Relaxed structures from a DFT study of the aqueous cleavage of the Mo-O bond of MoO2(OH)-OMoO2OH (a cluster model of MoO3) by water; 4 further explicit waters, hydrolysis

They can include metastable forms and fragments. Learned potentials proposed many of the starting structures.

The reactants' complex (12 H, 2 Mo and 12 O atoms, singlet), relaxed in B3LYP-D4 in a continuum of water:
26
pbc="F F F"
O 1.389 4.561 0.599
Mo 0.82 2.937 0.493
O -0.574 2.737 1.534
O 2.08 1.851 1.007
O 0.312 2.533 -1.29
Mo -0.243 1.062 -2.328
O 1.094 -0.045 -2.53
O -1.567 0.228 -1.527
O -0.756 1.608 -3.876
O -1.179 -2.372 -0.66
O -2.051 0.666 1.031
O 1.355 -1.926 -0.787
O -0.931 -1.383 1.95
O 1.73 -0.771 1.477
H 1.885 0.203 1.345
H -1.925 0.538 0.04
H -1.592 -3.081 -1.178
H -1.468 -1.518 -1.062
H -1.59 -0.174 1.476
H -1.5 1.482 1.281
H 1.567 -1.481 0.114
H 1.349 -1.186 -1.488
H 0.033 -1.179 1.916
H -1.079 -1.97 1.178
H 2.462 -1.097 2.023
H 0.379 -2.224 -0.737

The products' complex (12 H, 2 Mo and 12 O atoms, singlet), relaxed in B3LYP-D4 in a continuum of water:
26
pbc="F F F"
O -0.629 -2.079 -3.302
Mo -0.698 -0.929 -2.022
O -1.974 0.206 -2.328
O -1.072 -1.8 -0.368
O 0.851 -0.096 -1.925
Mo 2.329 -2.004 0.984
O 3.7 -2.766 1.648
O 1.141 -3.177 0.588
O 2.851 -1.095 -0.545
O -0.795 2.211 0.936
O -0.918 -0.228 1.839
O -2.56 2.443 -0.89
O 1.633 -0.828 2.238
O 1.343 2.127 -0.434
H -0.398 -2.457 -0.066
H 2.121 -0.749 -1.148
H -0.896 1.285 1.335
H 0.101 2.202 0.414
H -1.57 -0.458 2.519
H -3.474 2.374 -0.57
H -2.411 1.639 -1.447
H -1.544 2.323 0.233
H 0.657 -0.586 2.17
H -1.105 -0.807 1.054
H 1.197 1.338 -1.015
H 2.121 1.91 0.103

The products' complex (12 H, 2 Mo and 12 O atoms, singlet), relaxed in B3LYP-D4 in a continuum of water:
26
pbc="F F F"
O -2.49 -1.176 -1.773
Mo -1.98 0.321 -1.146
O -1.928 1.39 -2.462
O -3.514 0.954 -0.234
O 0.025 -0.363 -1.392
Mo 1.945 0.024 1.636
O 0.354 0.548 2.152
O 3.146 0.692 2.665
O 1.97 -1.885 1.624
O 1.253 2.963 -1.095
O 0.66 -2.779 -0.661
O -1.661 -0.816 0.868
O 2.19 0.6 0.003
O -0.877 1.862 0.053
H -3.957 0.349 0.385
H 0.769 0.139 -0.977
H 1.261 2.92 -2.064
H 1.794 2.197 -0.799
H -1.35 -1.723 0.709
H -0.067 -3.381 -0.436
H -0.979 -0.412 1.457
H 2.722 -2.373 2.003
H 1.125 -2.597 0.188
H 0.197 -1.332 -1.146
H -0.459 1.545 0.887
H -0.146 2.334 -0.443

The reactants' complex (12 H, 2 Mo and 12 O atoms, singlet), relaxed in B3LYP-D4 in a continuum of water:
26
pbc="F F F"
O -1.882 -1.821 -2.826
Mo -2.273 -1.897 -1.131
O -3.259 -0.526 -0.698
O -3.151 -3.351 -0.818
O -0.677 -1.887 -0.093
Mo 0.995 -1.134 0.251
O 1.921 -1.645 -1.078
O 2.507 0.366 0.745
O 1.572 -2.042 1.571
O -0.043 0.11 -3.489
O -0.175 0.108 1.776
O -1.82 1.589 0.233
O 1.921 1.231 3.189
O 0.416 0.662 -0.948
H -0.384 1.153 -0.635
H -0.825 0.749 1.397
H 0.719 -0.312 -3.916
H -0.705 -0.611 -3.367
H 0.39 0.599 2.414
H 2.292 0.756 3.95
H -2.488 0.947 -0.109
H -2.254 2.453 0.302
H 2.434 0.736 1.671
H 2.016 2.174 3.396
H 0.28 0.468 -1.925
H 2.47 1.126 0.139
